compound, space group, system, theory, remark, result
tetragonal AlAu₃Pd₄, I4/mmm, -, DFT-PBEsol, -, mean density of states in a window of roughly ±0.4 eV centred on E_F 0.366 states/eV per atom
NbRhPtPd, I-4m2, "neutral Rh-on-Nb antisite, 32-atom cell", DFT-PBEsol, -, mean density of states in a window of roughly ±0.4 eV centred on E_F 0.794 states/eV per atom
trigonal B₆TaTi₂, P3̄1m, "point defect V_Ti (q = 0), calculated in a cell of 54 atoms", DFT-r2SCAN, -, mean density of states in a window of roughly ±0.4 eV centred on E_F 0.175 states/eV per atom
orthorhombic Ga₂La₅, Ibam, -, DFT-r2SCAN, -, mean density of states in a window of roughly ±0.4 eV centred on E_F 1.079 states/eV per atom
trigonal Al₂C₂CrTi₃, P3m1, "point defect V_Al (q = 0) (next to 6 Al, 3 Cr and 3 Ti), calculated in a cell of 32 atoms", HSEsol, -, mean density of states in a window of roughly ±0.4 eV centred on E_F 0.271 states/eV per atom; spin polarization near E_F 1.65 %; total spin magnetic moment of the cell 7.786 μ_B; maximum atom-resolved spin moment 2.187 μ_B
Zr5Ti3N4, Pmm2, -, DFT (LDA), -, mean density of states in a window of roughly ±0.4 eV centred on E_F 0.570 states/eV per atom
tetragonal S₃Sc₄Si, I4/mmm, "point defect Se_S (site 1 of 2), 1 of 12 replaced", DFT-HSE06, -, mean density of states in a window of roughly ±0.4 eV centred on E_F 0.298 states/eV per atom
Cr2FePt9, P4/mmm, -, DFT-r2SCAN, -, mean density of states in a window of roughly ±0.4 eV centred on E_F 0.914 states/eV per atom; spin polarization near E_F 37.85 %; maximum atom-resolved spin moment 3.612 μ_B
rhombohedral Ca₃GeNi₇Si, R3m, -, DFT-PBEsol, -, mean density of states in a window of roughly ±0.4 eV centred on E_F 0.586 states/eV per atom; Hill-averaged shear modulus G_H 55.05 GPa; modulus of elasticity (Hill average) 141.6 GPa; maximum zone-centre vibrational frequency of the computational cell 403.7 cm^-1; mixing energy relative to Ca₃Ni₇Si₂ and Ca₃Ni₇Ge₂ in the R3̄m structure 3.128 meV/atom; Hill-averaged Poisson ratio 0.286
Sr2Zn4In3Ge, C222, "Ga substituting for Zn (site 2 of 3), 1 in 12", v2-sregTM, -, mean density of states in a window of roughly ±0.4 eV centred on E_F 0.341 states/eV per atom
monoclinic Pt₅Rh₇, C2/m, "point defect Au_Pt (next to 3 Pt and 9 Rh), with 10% gold", SG4, -, mean density of states in a window of roughly ±0.4 eV centred on E_F 1.536 states/eV per atom
rhombohedral Au₂Mg₄Sn, R3̄m, "point defect V_Mg (q = 0) (11-fold site), calculated in a cell of 28 atoms", DFT-r2SCAN, -, mean density of states in a window of roughly ±0.4 eV centred on E_F 0.335 states/eV per atom
OsO2Cl2, -, sheet, r2SCAN+SOC, -, mean density of states in a window of roughly ±0.4 eV centred on E_F 0.643 states/eV per atom
cubic PdV₂, Fd3̄m, "point defect Cd_Pd, 1 of 8 replaced", LDA (VWN), -, mean density of states in a window of roughly ±0.4 eV centred on E_F 0.967 states/eV per atom
ScHf2ZrN4, P2/m, "O substituting for N (next to 3 Hf, 1 Sc and 2 Zr), 1 in 16", DFT-PBEsol, -, mean density of states in a window of roughly ±0.4 eV centred on E_F 0.282 states/eV per atom
tetragonal CaIr₄Zn₈, I4/mmm, "point defect Au_Ir, with 25% gold", DFT-HSE06, -, mean density of states in a window of roughly ±0.4 eV centred on E_F 0.265 states/eV per atom
PuReB2, Pnma, "neutral Re vacancy, 32-atom cell", DFT-PBEsol, -, mean density of states in a window of roughly ±0.4 eV centred on E_F 1.337 states/eV per atom; spin polarization near E_F 0.70 %; total spin magnetic moment of the cell 0.210 μ_B; maximum atom-resolved spin moment 4.219 μ_B
orthorhombic PtRh₂Zr₅, Fmmm, -, DFT-HSE06, -, mean density of states in a window of roughly ±0.4 eV centred on E_F 0.828 states/eV per atom
orthorhombic CoCrHf, Amm2, "point defect Mn_Co (next to 2 Co, 4 Cr and 6 Hf), 1 of 12 replaced", r2SCAN-L, -, mean density of states in a window of roughly ±0.4 eV centred on E_F 1.092 states/eV per atom
C15 Cr₂Ta, -, "point defect Na_Cr, 1 of 16 replaced", DFT-PBEsol, -, mean density of states in a window of roughly ±0.4 eV centred on E_F 0.827 states/eV per atom
1T-HfTe₂, P3̄m1, -, r2SCAN+rVV10, -, mean density of states in a window of roughly ±0.4 eV centred on E_F 0.210 states/eV per atom
HfPtNi4, F-43m, "Au substituting for Pt, 1 in 4", BEEF-vdW, -, mean density of states in a window of roughly ±0.4 eV centred on E_F 1.148 states/eV per atom
TiRu2Ni, P4/mmm, -, optB86b-vdW, -, mean density of states in a window of roughly ±0.4 eV centred on E_F 0.978 states/eV per atom
hexagonal HfN₂Nb, P6̄m2, "point defect Nb_Hf (q = 0) (site 1 of 2), calculated in a cell of 48 atoms", r2SCAN+SOC, -, mean density of states in a window of roughly ±0.4 eV centred on E_F 0.279 states/eV per atom
monoclinic HfSe₃TeTi, P2₁/m, "vanadium substitutional on Ti, 1 of 4 replaced", rVV10, "doubtful: the average over energy may be far from the value at the Fermi level itself, and can even change the other way", mean density of states in a window of roughly ±0.4 eV centred on E_F 0.405 states/eV per atom
tetragonal AlPt₃, I4/mcm, "point defect Nb_Al, with 25% niobium", N12, doubtful: the cell's symmetry or starting geometry may have kept it from a lower structure, mean density of states in a window of roughly ±0.4 eV centred on E_F 0.502 states/eV per atom
trigonal S₂Se₂TaW, P3m1, "point defect In_W, 1 of 4 replaced", vdW-DF-cx, -, mean density of states in a window of roughly ±0.4 eV centred on E_F 0.572 states/eV per atom
tetragonal AlCuGa₂Sr, I4̄m2, "point defect Au_Cu, 1 of 5 replaced", HSEsol, -, mean density of states in a window of roughly ±0.4 eV centred on E_F 0.304 states/eV per atom
monoclinic As₂BiLa₄Sb, P2/m, "point defect V_La (q = 0) (next to 3 As, 1 Bi and 2 Sb), calculated in a cell of 32 atoms", r2SCAN+SOC, -, mean density of states in a window of roughly ±0.4 eV centred on E_F 0.209 states/eV per atom
cubic CuGaLaMg, F4̄3m, "point defect Ga_Mg (q = 0), calculated in a cell of 32 atoms", optPBE-vdW, -, mean density of states in a window of roughly ±0.4 eV centred on E_F 0.455 states/eV per atom
cubic CuIrSc₂, Fm3̄m, "point defect V_Sc (q = 0), calculated in a cell of 32 atoms", HISS, -, mean density of states in a window of roughly ±0.4 eV centred on E_F 0.445 states/eV per atom
trigonal HfN₄Nb₂V, P3m1, "point defect Hf_Nb (q = 0) (site 1 of 2), calculated in a cell of 32 atoms", TM, -, mean density of states in a window of roughly ±0.4 eV centred on E_F 0.333 states/eV per atom